Computed values

the reaction CoCp(CO)* → Co(CO)* + (Cp)* on Si-terminated CoSi2(111); rev-vdW-DF2; Co–C distance in the transition state, breaking bond 3.13 Å; magnitude of the TS imaginary frequency with the slab atoms held fixed 13 cm⁻¹; transition-state net Bader charge of the adsorbate -0.75 e; ZPVE correction to the forward barrier height 0.00 eV